Compound  System  Method  Remark  Result
gaseous GaCl2(NEt2)⁺  doublet, cation of: dichloro(diethylamido)gallium  ωB97X-D3(BJ)  -  Ga(center)–Cl(ligand) distance 2.080 angstrom; Ga-N internuclear distance 1.954 angstrom; angle Cl-Ga-Cl 133 degrees; minimum Cl-Ga-N angle 113 degrees; largest Cl–Ga–N bond angle 114 degrees
gas-phase reaction HfCpCl3 + Si(OCH3)(OSiH3)3 → Hf(CH3O)CpCl2 + SiCl(OSiH3)3  second reactant: a molecular model of a methoxy group; surface modeled: silica  transition-state theory with Eckart tunneling on r²SCAN-D4//ωB97X-D3(BJ)  not checked against measurements; another of the model's groups binds in the highest saddle, which may lie too low  log₁₀[k∞(100 °C)/(cm³ molec⁻¹ s⁻¹)] -27.0; log₁₀[k∞(200 °C)/(cm³ molec⁻¹ s⁻¹)] -25.3; log₁₀[k∞(300 °C)/(cm³ molec⁻¹ s⁻¹)] -24.1; log₁₀[k∞(400 °C)/(cm³ molec⁻¹ s⁻¹)] -23.2